Computed values

formula  space group  theory  largest screened d-shell local moment in the paramagnetic phase [Bohr magnetons]  maximum short-time (τ = 0) d-shell moment [Bohr magnetons]
orthorhombic Fe₁₄CoGa  Cmmm, orthorhombic  PBEsol+DMFT  1.875  2.378